{"formula": "unmodified copper (111)", "case": "ordered monolayer of the alcohol C12H26O (R-OH → RO* + ½ H2, R = dodecyl), 5.21 molecules/nm², 2 per cell", "xc": "optB88-vdW on rev-vdW-DF2 geometries", "remark": "not checked against measurements; noisy by about 0.05 eV", "surface work function prior to functionalisation [eV]": 5.09}